First-principles data

| Crystal | System | Theory | Remark | Result |
|---|---|---|---|---|
| hydroxylated α-Al₂O₃(0001) slab carrying 15.3 bridging OH groups per square nanometer of surface | Al atom (bonded to 3 Cl, and to O of the surface) of intact adsorbed AlCl3, at a coverage of 0.73/nm² | r²SCAN ΔSCF on r²SCAN+rVV10 geometries | not checked against measurements | core-level Al 2p3/2 binding-energy shift (relative to Al bonded to 3 Cl in gaseous AlCl3) -3.01 eV; initial-state part of the Al 2p3/2 shift (relative to Al bonded to 3 Cl in gaseous AlCl3) -2.03 eV; final-state (screening) part of the Al 2p3/2 shift (relative to Al bonded to 3 Cl in gaseous AlCl3) -0.98 eV |
| AlN(0001) with 75% NH₂ and 25% NH₃ on the top-layer Al sites | surface Al atom (bonded to 3 N, and to Cl of the adsorbate; 1.9 Å below the adsorbate-free surface's top heavy atom) beside reacted Si2Cl6 (split into Cl5H2NSi2 (with NH2 from the slab, with no bond to the surface) and Cl (on Al)), at a coverage of 1.00/nm² | PBEsol ΔSCF on r²SCAN+rVV10 geometries | its lab check passed, but had no case like this; the slab has an unscreened polarization field; the slab's own field lowers the top's lines by roughly 0.55 eV against the substrate's; other products may be lower | core-level Al 2p3/2 binding-energy shift (relative to the substrate's own line) 0.11 eV |
| pristine RuAl(110) | surface Al atom (bonded to 6 Ru and 3 Al, and to 2 C of the adsorbate; 0.3 Å below the adsorbate-free surface's top heavy atom) beside intact adsorbed NiCp2, at a coverage of 1.00/nm² | RPBE ΔSCF on r²SCAN+rVV10 geometries | its lab check passed, but had no case like this; partly dissociated, with a bond stretched by over 18% | core-level Al 2p3/2 binding-energy shift (relative to the substrate's own line) 0.28 eV |
| α-cristobalite SiO2(101) with 4.9 single silanols per nm² | Al atom (in C6H19AlN3; bonded to 3 N, and to O of the surface) of reacted Al(NMe2)3 (turned into C6H19AlN3 (with H from the slab, on O)), coverage 0.61 per nm² | HSE06 ΔSCF on r²SCAN+rVV10 geometries | not checked against measurements; other products may be lower | core-level Al 2p3/2 binding-energy shift (relative to Al bonded to 3 N in gaseous Al(NMe2)3) 0.33 eV |
| pristine NiAl(110) | surface Al atom (bonded to 6 Ni and 4 Al, and to Mo of the adsorbate; 0.1 Å above the adsorbate-free surface's top heavy atom; one of 2 alike) beside reacted Mo(CO)6 (split into C5MoO5 (on Al and Ni) and CO (on Ni)), at a coverage of 1.08/nm² | PBEsol ΔSCF on r²SCAN+rVV10 geometries | its lab check passed, but had no case like this; other products may be lower | core-level Al 2p3/2 binding-energy shift (relative to the substrate's own line) 0.10 eV |